With PBE0-D3(BJ)/SMD//B3LYP-D4 with no outer waters, we obtain for the aqueous conversion of [SiO(C6H5O)(OH)2]⁻ (tetrahedral, singlet, ligand bound by 1 phenolic O) to [Si(C6H5O)(OH)4]⁻ (trigonal bipyramidal, singlet, ligand bound by 1 phenolic O) (balanced by liquid water; ligand, in any protonation state: phenolate) (remark: not checked against measurements) a standard free energy change ΔG° at 25 °C of 2.6 kJ/mol.

With ωB97M-V/SMD//B3LYP-D4 with no outer waters, we obtain for the aqueous conversion of [Cr(C6H4O2)(OH)(H2O)3] (octahedral, quartet, ligand bound by 2 phenolic O) to [Cr(C6H5O2)(OH)2(H2O)3] (octahedral, quartet, ligand bound by 1 phenolic O, protonated at phenolic O) (balanced by liquid water; ligand, in any protonation state: catecholate) (remark: not checked against measurements) a standard free energy change ΔG° at 25 °C of 26.7 kJ/mol.

With r2SCAN-D4/SMD//B3LYP-D4 with no outer waters, we obtain for the aqueous conversion of [Fe(H3SiO4)(OH)(H2O)4] (octahedral, quintet, ligand bound by 1 O, protonated at O ×3) to [Fe(H3SiO4)(OH)(H2O)2] (tetrahedral, quintet, ligand bound by 1 O, protonated at O ×3) (balanced by liquid water; ligand, in any protonation state: silicate) (remark: not checked against measurements) a standard free energy change ΔG° at 25 °C of -4.0 kJ/mol.

Calculations on the aqueous conversion of [VO(C6H5O2)2(H2O)2]⁺ (distorted octahedral, singlet, ligand bound by 2 phenolic O and 1 phenolic OH, protonated at coordinated phenolic O and phenolic O) to [VO(C6H5O2)2(H2O)3]⁺ (octahedral, singlet, ligand bound by 2 phenolic O, protonated at phenolic O ×2) (balanced by liquid water; ligand, in any protonation state: catecholate) with ωB97M-V/SMD//B3LYP-D4 with no outer waters (remark: not checked against measurements) yield a standard free energy change ΔG° at 25 °C of 27.4 kJ/mol.

Calculations on the aqueous conversion of [Cr(C2H3O2)2(H2O)4]⁺ (octahedral, quartet, ligand bound by 2 carboxyl O) to [Cr(C2H3O2)2(H2O)3]⁺ (octahedral, quartet, ligand bound by 3 carboxyl O) (balanced by liquid water; ligand, in any protonation state: acetate) with ωB97M-V/SMD//B3LYP-D4 with no outer waters (remark: not checked against measurements) yield a standard free energy change ΔG° at 25 °C of 8.3 kJ/mol.

Calculations on the aqueous conversion of [Sb(C2H4NO2)2(OH)(H2O)] (distorted pentagonal pyramidal, singlet, ligand bound by 2 amine N and 2 carboxyl O) to [Sb(C2H4NO2)2(OH)] (seesaw, singlet, ligand bound by 2 amine N and 1 carboxyl O) (balanced by liquid water; ligand, in any protonation state: glycinate) with PBE0-D3(BJ)/SMD//B3LYP-D4 with no outer waters (remark: not checked against measurements) yield a standard free energy change ΔG° at 25 °C of -6.0 kJ/mol.

With PBE0-D3(BJ)/SMD//B3LYP-D4 with no outer waters, we obtain for the aqueous conversion of [As(C2H3O2)2(OH)] (trigonal pyramidal, singlet, ligand bound by 2 carboxyl O) to [As(C2H3O2)2(OH)(H2O)] (seesaw, singlet, ligand bound by 2 carboxyl O) (balanced by liquid water; ligand, in any protonation state: acetate) (remark: not checked against measurements) a standard free energy change ΔG° at 25 °C of 24.5 kJ/mol.

With r2SCAN-D4/SMD//B3LYP-D4 with no outer waters, we obtain for the aqueous conversion of [Fe(C6H4O2)(OH)(H2O)2]⁻ (distorted trigonal bipyramidal, quintet, ligand bound by 2 phenolic O) to [Fe(C6H4O2)(OH)]⁻ (trigonal planar, quintet, ligand bound by 2 phenolic O) (balanced by liquid water; ligand, in any protonation state: catecholate) (remark: not checked against measurements) a standard free energy change ΔG° at 25 °C of 0.1 kJ/mol.

With LC-ωPBE-D3(BJ)/SMD//B3LYP-D4 with no outer waters, we obtain for the aqueous conversion of [WO2(C4H4O5)(OH)]⁻ (distorted octahedral, singlet, ligand bound by 1 alcohol O and 2 carboxyl O, protonated at carboxyl O) to [WO2(C4H4O5)(OH)]⁻ (trigonal bipyramidal, singlet, ligand bound by 1 alcohol O and 1 carboxyl O, protonated at carboxyl O) (ligand, in any protonation state: L-malate) (remark: not checked against measurements) a standard free energy change ΔG° at 25 °C of 9.4 kJ/mol.

Calculations on the aqueous conversion of [Ce(C5H7O2)(OH)(H2O)6]²⁺ (tricapped trigonal prismatic, singlet, ligand bound by 2 carbonyl O) to [Ce(C5H7O2)(OH)(H2O)4]²⁺ (capped trigonal prismatic, singlet, ligand bound by 2 carbonyl O) (balanced by liquid water; ligand, in any protonation state: acetylacetonate) with ωB97M-V/SMD//B3LYP-D4 with no outer waters (remark: not checked against measurements) yield a standard free energy change ΔG° at 25 °C of -3.4 kJ/mol.

With PBE0-D3(BJ)/SMD//B3LYP-D4 with no outer waters, we obtain for the aqueous conversion of [Mn(C3H4N2)2(H2O)4]²⁺ (octahedral, sextet, ligand bound by 2 ring N, protonated at ring N ×2) to [Mn(C3H4N2)2(H2O)3]²⁺ (trigonal bipyramidal, sextet, ligand bound by 2 ring N, protonated at ring N ×2) (balanced by liquid water; ligand, in any protonation state: imidazole) (remark: not checked against measurements) a standard free energy change ΔG° at 25 °C of 2.7 kJ/mol.

With r2SCAN-D4/SMD//B3LYP-D4 with no outer waters, we obtain for the aqueous conversion of [Ta(C7H4O3)(OH)3(H2O)] (distorted octahedral, singlet, ligand bound by 1 carboxyl O and 1 phenolic O) to [Ta(C7H5O3)(OH)4(H2O)] (octahedral, singlet, ligand bound by 1 carboxyl O, protonated at phenolic O) (balanced by liquid water; ligand, in any protonation state: salicylate) (remark: not checked against measurements) a standard free energy change ΔG° at 25 °C of 10.4 kJ/mol.